non-crystalline TiO2, reaction Ti-O + HF → Ti-F + H-O of one molecule with one Ti-O bond, representative scissile bond of 1.95 Å, attacked Ti center 6-fold coordinated by O, departing O 3-fold by Ti, angled 107° and 135° from that bond by PBE0-D3(BJ) on r2SCAN+rVV10 geometries (remark: a learned potential made the glass) -> calculated E_LUMO − E_HOMO at Γ for the starting cell without the molecule 4.96 eV